Simulation summary

1. reaction Mo(N(CH3)2)4* + H* → Mo(N(CH3)2)3* + HN(CH3)2* on Mo(110): rev-vdW-DF2 (remark: this method missed its lab check) activation barrier from the separately adsorbed reactants 1.39 eV
2. the reaction Ru(Me-amd)* + O* → Ru(CH3NC(CH2)NCH3)* + OH* on Ru(10-11), Me-amd: N,N'-dimethylacetamidinate: rev-vdW-DF2 (remark: this method missed its lab check; the barrier may be too low, as DFT didn't follow the whole path) activation barrier from the separately adsorbed reactants 1.04 eV